We ran r²SCAN+U+rVV10 shifted to the HSE06 gap on WTeBr9 (P21/m, monoclinic) and found that its calculated absorption edge offset above Eg is 0.13 eV, its optical absorption edge at 10 μm⁻¹ (direct transitions only) is 2.44 eV, its α_dir(589 nm) is 9.4 per μm and its ideal solar conversion efficiency of a 0.5 micron thick PV cell without phonon-assisted absorption is 26.0 %.
We ran HSE06 on Li2Mn3AlO8 (C2/m, monoclinic) and found that its magnitude of the largest Mn magnetic moment within atomic spheres is 3.36 μ_B.
We ran r2SCAN on Sc4CuGa (Cm, monoclinic) and found that its number of electrons in occupied 3d states per Sc atom is 1.8, its centre of gravity of the occupied Sc 3d states with respect to the Fermi energy is -1.25 eV, its number of electrons in occupied 3d states per Cu atom is 9.6, its centre of gravity of the occupied Cu 3d states with respect to the Fermi energy is -3.51 eV, its number of electrons in occupied 4s states per Ga atom is 1.3 and its centre of gravity of the occupied Ga 4s states with respect to the Fermi energy is -6.44 eV.
When KAuNpTe3 (Cmcm, orthorhombic) is calculated with r²SCAN+rVV10, the magnitude of ms(Np) with SOC is 3.18 μ_B.
When Y7RhBr12 (R-3, rhombohedral) is calculated with r²SCAN+rVV10, the valence-band separation Ev1 − Ev2 is 0.00 eV.
We ran r2SCAN on SrAg2GeSeS3 (P1, triclinic) and found that its shear modulus of elasticity is 16.9 GPa, its elastic modulus (E) is 44.9 GPa, its Poisson's ratio ν is 0.33, its density is 4.89 g/cm³, its bulk modulus under hydrostatic loading is 41.5 GPa and its universal anisotropy is 0.61.
We ran r2SCAN on Co6AlGe (P4/mmm, tetragonal) and found that its C_abs/V of a small sphere in water (400–700 nm) is 18 μm²/μm³ and its C_abs/V of a small sphere in water (700–1350 nm) is 5.4 μm²/μm³.
When CoMnSc2O6 (P21/c, monoclinic) is calculated with r²SCAN+U, the absolute difference between majority- and minority-spin VBM energies is 0.12 eV and the fully spin-polarised energy range at the bottom of the conduction band is 0.70 eV.